Calculated properties

compound & system & method & shortest In-In internuclear distance in the cluster [Å] & closest contact with a surface Rh atom [Å] & net Bader charge of the cluster [e] & net Hirshfeld spin moment of the cluster [μ_B] & cluster adhesion energy referenced to the unrelaxed gas-phase cluster in its supported shape (positive means bound) [eV] \\
\hline
In3/Rh(111) & lowest flat-lying form & DFT-PBEsol & 3.13 & 2.62 & 1.10 & 0.0 & 8.09 \\